Calculated properties

With DFT (PBEsol), we obtain for Fe5Pb in P4/mmm (spins ferromagnetic) a net magnetic moment μ of 2.05 Bohr magnetons per atom.

Calculations on monoclinic Ni-Co-Au-In compound Ni4Co2AuIn3 in Pm, No. 6 (-0.75% biaxial strain in the (001) plane) with SevenNet-l3i5 (machine-learned potential) yield an energy difference ΔE with respect to the unstrained lattice of 0.701 meV/atom and a half-trace of the in-plane stress tensor (compression negative) of -0.954 GPa.

With DFT (PBEsol), we obtain for Nb4CoPt3Ge4 in Pm a volume per atom of 15.2 A^3/atom.

With HSE06 hybrid DFT, we obtain for orthorhombic tantalum digermanide in Pnma, No. 62 (+1% uniaxial strain along [100]) a computed band gap of 0.00 eV. Measurements on unstrained TaGe2 (phase not stated) find a band gap of 0 eV (metallic, no gap).